Mo(NMe2)4 adsorbed on bare W(110), molecular adsorption, coverage 0.88 nm⁻² / rev-vdW-DF2 (remark: partly dissociated, with a bond stretched by over 18%; at best metastable, as a reacted form is lower in r2SCAN+rVV10) / minimum Mo-W distance between adsorbate Mo and surface W: 2.62 Å